Computed values

formula; space group; case; measured; functional; remark; result
tetragonal Cr2B; -; -; -; SevenNet-0 (machine-learned potential); -; ΔH_f -0.49 eV per atom
body-centered cubic Mo; -; -; shear modulus 125.6 GPa (bcc, polycrystal, 298 K), Young's modulus 324 GPa (bcc), C11 460 GPa (single crystal, 293 K, ultrasonic), C12 176 GPa (bcc, single crystal, 298 K), C44 111 GPa (single crystal, 298 K), Poisson's ratio 0.32; EAM (force field); -; "Voigt–Reuss–Hill shear modulus 123.7 GPa; modulus of elasticity (Hill average) 320.4 GPa; c11 449.4 GPa; c12 167.1 GPa; c44 113.2 GPa; Poisson's ratio (Hill) 0.295"
tetragonal NiPtCu6; I4mm, #107; (1,1) superlattice; -; v2-sregTM; -; density of states within about 0.4 eV of the Fermi energy 0.410 states/eV per atom
orthorhombic BiNbO4; Cmc21, #36; -; -; PBEsol; doubtful; electron effective mass 0.77 m_e
orthorhombic ordered Cd0.5Hg0.5Ru2P; Amm2, #38; (1,1) superlattice; -; BEEF-vdW; doubtful: it includes the strain energy of another functional's geometry; ΔH_f -0.18 eV per atom
BSe; -; isolated sheet, 180°-twisted bilayer, Se-on-B stacking; -; LDA; -; ionization potential 5.56 eV
trigonal Zr3Ti3CN2; P31m, #157; (1,1) superlattice; -; MACE-MPA-0 (machine-learned potential); -; elastic Debye temperature θ_D 426.2 K
tetragonal NiSiGe; P4/nmm, #129; (1,1) superlattice; -; rSCAN; -; cell volume per atom 14.1 Å³ per atom
orthorhombic MgSnO3; Cmcm, #63; -; MgSnO3 (phase not stated): optical gap 3.38 eV (film, direct allowed, spray-deposited from 1:1 Mg:Sn solution, annealed at 500 C, Tauc plot); HSE06; -; calculated electronic band gap 3.72 eV
hexagonal ordered CrCoSi0.5Ge0.5; P-6m2, #187; (1,1) superlattice; -; LAK; -; "density of states within about 0.4 eV of the Fermi energy 0.522 states/eV per atom; electron spin polarization in an energy window around E_F 14.38 %; max. atomic spin moment m_s 2.630 μ_B"
trigonal TiNbC; P3m1, #156; (3,3) superlattice; -; HSE06; -; density of states within about 0.4 eV of the Fermi energy 0.516 states/eV per atom
cubic ordered Zr0.5Ti0.5Ir3; Fm-3m, #225; (1,1) superlattice; -; MACE-MPA-0 (machine-learned potential); -; cell volume per atom 15.3 Å³ per atom